At the r²SCAN+rVV10 level, the band of the O-H stretch of hydrogen-bonded OH bonded to two Hf (3 modes per cell) at the reacting site before the step O-H* + HfI4 → O-HfI3* + HI on hydroxylated m-HfO2(-111) surface (OH coverage: 2.3 nm⁻² terminal, 2.3 nm⁻² bridging) (A_cell = 1.3 nm²) (remark: such values missed their lab check in r2SCAN+rVV10; rough for a hydrogen-bonded group) shows an anharmonic wavenumber (Morse estimate) of 2810 cm-1. At the r²SCAN+rVV10 level, the band of the O-H stretch of hydrogen-bonded OH bonded to Si (the higher in wavenumber of 2 such; one mode per cell) at the reacting site before the step O-H* + O-SiCl3* → (O)2SiCl2* + HCl (earlier: SiCl4 binds at O-H and loses Cl as HCl) on amorphous SiO2 with 4.1 OH per nm² (1.5 nm² cell) (remark: such values missed their lab check in r2SCAN+rVV10; one small patch, and a learned potential made the glass; rough for a hydrogen-bonded group) shows an anharmonic wavenumber (Morse estimate) of 3549 cm-1.